{"compound": "TaN", "space_group": "Fm-3m", "system": "in shear on (110) along [1-10], other stresses relaxed", "method": "r2SCAN meta-GGA", "remark": "in r2SCAN the structure is unstable, or nearly so, even before it's strained", "bond distance r_Ta–N (bond with the largest elongation, shear strain 13%) [angstrom]": 2.387, "bond distance r_Ta–N (bond with the largest elongation, shear strain 14%) [angstrom]": 2.405, "bond distance r_Ta–N (bond with the largest elongation, shear strain 17.5%) [angstrom]": 2.480}
{"compound": "amorphous Al2O3 with 7.2 OH per nm²", "system": "reaction O-[C3H9Si]* + MoF6 → O-MoF5* + [C3H9Si]F at a full inhibitor layer of (dimethylamino)trimethylsilane (bound by SiMe3(NMe2) + H* → SiC3H9* + C2H7N; 2.7 per nm²), less one molecule per cell,, 1.11 nm² cell, gas at 10 Pa", "method": "transition-state theory on rev-vdW-DF2//r2SCAN+rVV10", "remark": "not checked against measurements; an unconfirmed saddle; one patch of a glass that a learned potential made; the slab has a lower form; with estimated vibrations", "decadic logarithm of the rate coefficient in s⁻¹ for reaction out of the adsorbed state at 400 °C": 4.7}
{"compound": "diamond cubic Si", "space_group": "Fd-3m", "system": "interstitial Al, net spin 1 μB at charge +2 and 0 μB at charge +1", "method": "HISS", "remark": "such values missed their lab check", "vertical luminescence energy for conduction-band electron capture, initial defect charge +2 [eV]": 1.00, "E_opt (vertical), electron photoionization to the conduction band from charge +1 [eV]": 1.02, "vertical PL energy, valence band hole captured by the defect at q = +1 [eV]": 0.40, "E_opt (vertical), hole photoionization to the valence band from charge +2 [eV]": 0.42}
{"compound": "amorphous Si3N4 with surface densities of 4.3 NH2 and 4.3 NH per nm²", "system": "hexanethiol adsorbed, in-plane cell area 1.16 nm², pressure of the gas 10 Pa", "method": "transition-state theory on r2SCAN+rVV10", "remark": "not checked against measurements; one patch of a glass that a learned potential made; the slab has a lower form", "base-10 logarithm of the equilibrium fractional coverage of the intact adsorbate at 250 °C, without reactions": -6.2}